DFT results

At the r2SCAN level, Na₂Th₂Ir₅Si₅ (001) in No. 129 shows an electron work function of 2.9 eV.
According to the study of adsorption in HSE06+D4 (starting from r2SCAN+rVV10's structures), the (110) surface of AgCd3Pd(PO4)3 in C2/c (slab: large) has a CO adsorption energy (HSE06+D4) of -1.02 eV.